Q: What does r2SCAN+rVV10 give for tetragonal CsCaI2Br (space group P4/mmm, tetragonal)?
A: The formation energy is -1.97 eV/atom.

Q: What does HSE06 hybrid DFT give for orthorhombic K3TaO4 (space group Fmm2, orthorhombic)?
A: The computed band gap is 5.59 eV.

Q: What does r2SCAN+rVV10 give for orthorhombic Sr3AlP3 (space group Pnma, orthorhombic)?
A: The energy above hull is 17 meV/atom, the cohesive energy is 4.13 eV/atom and the density is 3.48 g/cm³.

Q: What does r2SCAN+rVV10 shifted to the HSE06 gap give for monoclinic Rb2Ca3Br8 (space group C2/m, monoclinic)?
A: The onset of direct absorption at 1 per μm is 5.90 eV, the computed onset above band gap is 0.13 eV, the onset of direct absorption at 10 per μm is 6.48 eV, the direct absorption at 589 nm is 0.00 per μm and the efficiency of an ideal solar cell 0.5 μm thick by direct absorption is 0.0 %.